{"compound": "AlP2", "space_group": "No. 191", "method": "DFT-HSE06", "Fermi-surface average of vF [10⁵ m/s]": 13.63}
{"compound": "ordered Mg0.25Cd0.75", "space_group": "No. 139", "method": "DFT (LDA)", "remark": "doubtful", "Fermi-surface average of vF [10⁵ m/s]": 11.78}
{"compound": "Ir2ZnGe", "space_group": "No. 123", "method": "rev-vdW-DF2", "remark": "doubtful", "Fermi-surface average of vF [10⁵ m/s]": 3.539}
{"compound": "ScZrRuAu", "space_group": "No. 99", "method": "DFT-HSE06", "remark": "doubtful", "Fermi-surface average of vF [10⁵ m/s]": 5.356}
{"compound": "PdIn", "space_group": "No. 194", "method": "DFT-r2SCAN", "remark": "doubtful", "Fermi-surface average of vF [10⁵ m/s]": 8.993}
{"compound": "WAl2Cu", "space_group": "No. 123", "system": "on the lattice of WPt2Cu", "method": "DFT-PBEsol", "remark": "doubtful", "Fermi-surface average of vF [10⁵ m/s]": 5.382}
{"compound": "La2RuPd", "space_group": "No. 123", "method": "mBEEF", "remark": "doubtful", "Fermi-surface average of vF [10⁵ m/s]": 4.477}
{"compound": "MoSi2", "space_group": "P4/mmm", "system": "on the lattice of MoAl2", "method": "DFT-HSE06", "remark": "doubtful", "Fermi-surface average of vF [10⁵ m/s]": 7.154}
{"compound": "LaNi2Ge", "space_group": "No. 166", "method": "DFT-PBEsol", "Fermi-surface average of vF [10⁵ m/s]": 4.080, "GH [GPa]": 30.20, "Young's modulus (Voigt–Reuss–Hill average) [GPa]": 82.47, "elastic constant C11 [GPa]": 183.5, "elastic constant C12 [GPa]": 68.76, "elastic constant C13 [GPa]": 70.89}
{"compound": "ordered In0.5Al0.5", "space_group": "No. 63", "method": "LAK", "Fermi-surface average of vF [10⁵ m/s]": 12.60}
{"compound": "Pd3Rh", "space_group": "No. 221", "method": "DFT-r2SCAN", "remark": "doubtful", "Fermi-surface average of vF [10⁵ m/s]": 2.687}
{"compound": "YHfInAl", "space_group": "No. 99", "method": "DFT-HSE06", "remark": "doubtful", "Fermi-surface average of vF [10⁵ m/s]": 3.935}
{"compound": "SrLaYAg", "space_group": "No. 99", "system": "on the lattice of CaLaYAg", "method": "DFT (LDA)", "remark": "doubtful", "Fermi-surface average of vF [10⁵ m/s]": 3.151}
{"compound": "AgSn", "space_group": "No. 63", "method": "BLYP", "remark": "doubtful", "Fermi-surface average of vF [10⁵ m/s]": 9.917}
{"compound": "NbGa", "space_group": "No. 63", "system": "-1% biaxial strain in the (010) plane", "method": "rSCAN", "Fermi-surface average of vF [10⁵ m/s]": 4.660}
{"compound": "LaIn2Al", "space_group": "No. 123", "method": "optB88-vdW", "remark": "doubtful", "Fermi-surface average of vF [10⁵ m/s]": 6.477}
{"compound": "Zr2TiAu", "space_group": "No. 123", "system": "+0.8% biaxial strain in the (100) plane", "method": "DFT-PBEsol", "remark": "doubtful", "Fermi-surface average of vF [10⁵ m/s]": 2.538}
{"compound": "Y2PdAg", "space_group": "No. 123", "method": "DFT-PBEsol", "remark": "doubtful", "Fermi-surface average of vF [10⁵ m/s]": 4.678}
{"compound": "MgYPdRh", "space_group": "No. 216", "system": "on the lattice of MgYPdAu", "method": "OFR2", "Fermi-surface average of vF [10⁵ m/s]": 4.662}
{"compound": "Nb2MoZn", "space_group": "No. 123", "system": "-1.5% uniaxial strain along [110]", "method": "PBEsol+SOC", "remark": "doubtful", "Fermi-surface average of vF [10⁵ m/s]": 4.037}
{"compound": "L12 Pt3Ag", "space_group": "No. 221", "system": "+1% uniaxial strain along [110]", "method": "MN12-L", "Fermi-surface average of vF [10⁵ m/s]": 4.457}
{"compound": "AuPbAs", "space_group": "P3m1", "method": "rMS-RPBEl", "remark": "doubtful", "Fermi-surface average of vF [10⁵ m/s]": 9.943}
{"compound": "In2Te", "space_group": "P-3m1", "method": "DFT-HSE06", "remark": "doubtful", "Fermi-surface average of vF [10⁵ m/s]": 6.747}
{"compound": "HfZnIn2", "space_group": "No. 123", "method": "DFT-PBEsol", "remark": "doubtful", "Fermi-surface average of vF [10⁵ m/s]": 7.286}